Computed values

crystal  symmetry  system  functional  remark  result  experiment
tetragonal scheelite BiVO4  I41/a  +1.6% biaxial strain in the (001) plane, other dimensions held  r2SCAN  -  mean electron effective mass 1.18 m_e  -
Co2Nb  P63/mmc  -  PBEsol  -  net magnetic moment 0.25 μB/atom  -
Rh2Ca  Fd-3m  -  r2SCAN+rVV10  -  density of states within about 0.2 eV of the Fermi level 1.014 states/eV per atom  -
Be2HgZn2Se5  R3m  -  SevenNet-l3i5 (machine-learned potential)  -  lowest optical phonon at the zone centre (negative if imaginary) 25.28 cm⁻¹  -
Mg5OSe4  Immm  -  MS2  -  mean electron effective mass 0.22 m_e  -
HgZnCd4S6  P1  -  SevenNet-0+D3(BJ) (machine-learned potential)  without LO-TO splitting  highest zone-center phonon frequency 294 cm-1  -
SnZrO4  I41md  -  rigid-ion Morse (force field)  -  volume 12.4 Å³/atom  -
manganese(III) fluoride (MnF3)  C2/c  parallel spin configuration  HSE06  -  largest spin moment on one atom 3.911 μB  MnF3 (monoclinic, C2/c): ordered moment 4 μB (for Mn, 4.2 K)